Formula  Space group  System  Functional  Remark  Result
ordered Ga0.6Al0.4P0.2As0.8  R3m, #160  uniaxial [0001] strain of -2%  GFN1-xTB (tight binding)  -  energy relative to the unstrained cell 2.855 meV/atom; uniaxial stress, positive in tension -2.009 GPa
zinc-blende Sn0.5Si0.5  -  (111)-plane biaxial strain: -4.5%  PET-MAD-S 1.6+D3(BJ) (machine-learned potential)  -  energy relative to the unstrained cell 45.26 meV/atom; mean in-plane stress, positive in tension -6.490 GPa
SnBiSbTe4  -  ultrathin sheet, uniaxially strained in-plane by +3%, normal to a shortest lattice vector  PET-OMat-S (machine-learned potential)  -  energy relative to the unstrained cell 3.748 meV/atom; uniaxial stress, positive in tension 1.633 N/m
GST  Cm, #8  (001)-plane biaxial strain: +2%  PBEsol  doubtful  energy relative to the unstrained cell 7.037 meV/atom
K5AgS3  P-62m, #189  (0001) biaxial strain, ε∥ = +1.5%, ε⊥ = 0  PET-OMat-S (machine-learned potential)  -  energy relative to the unstrained cell 2.468 meV/atom; mean in-plane stress, positive in tension 0.752 GPa
SnSSe  P63mc, #186  (0001) biaxial strain, ε∥ = +1.6%, ε⊥ = 0  PBE+D3(BJ)  -  energy relative to the unstrained cell 5.185 meV/atom; mean in-plane stress, positive in tension 2.138 GPa
ζ′-Au5Sn  -  (0001)-plane biaxial strain: +0.75%  r2SCAN  doubtful: the k-mesh, or the interpolation on it, may be too coarse  energy relative to the unstrained cell 0.916 meV/atom; mean in-plane stress, positive in tension 0.927 GPa
Pd3PtSe4S4  P-1, #2  (001) biaxial strain, ε∥ = +3%, ε⊥ = 0  PBEsol  doubtful  energy relative to the unstrained cell 22.49 meV/atom
In6P3As2Sb  P-4m2  +1.5% shear strain between [100] and [001]  PBEsol  -  energy relative to the unstrained cell 0.674 meV/atom; shear stress 0.522 GPa
ZnSiO3  R32  +2% biaxial strain in the (0001) plane  MACE-MPA-0 (machine-learned potential)  -  energy relative to the unstrained cell 9.963 meV/atom; mean in-plane stress, positive in tension 8.387 GPa
tin monoxide  Pmn21, #31  (010)-plane biaxial strain: +1.2%  rVV10  -  energy relative to the unstrained cell 1.173 meV/atom; mean in-plane stress, positive in tension 0.771 GPa
strontium zirconate  Cmcm, #63  (001)-plane biaxial strain: -1.5%  PBEsol  -  energy relative to the unstrained cell 5.620 meV/atom; mean in-plane stress, positive in tension -4.131 GPa